Computed values

We ran rev-vdW-DF2 on the reaction MoO2Br2* + B* → MoO2Br* + BBr* on Mo(110) precovered with 23.2 B per nm² (1.12 nm² cell) (remark: this method missed its lab check on clean surfaces' barriers; only an estimate, as no saddle converged; the top lies below the separated reactants or products) and found that its activation barrier with respect to the separately adsorbed reactants is -0.05 eV. When the reaction CH2C(CH2)CH2O* + O* → CH2C(CH2)CHO* + OH* on Ru(0001) is calculated with rev-vdW-DF2 (remark: this method missed its lab check), the activation barrier with respect to the separately adsorbed reactants is 1.56 eV.